Calculated properties

Ga4SnSe7 (Pc), at the r2SCAN+rVV10 geometry / an optimally tuned hybrid with spin-orbit coupling / calculated energy band gap: 3.0 eV [expt.: band gap = 2.55 eV (monoclinic, single crystal)]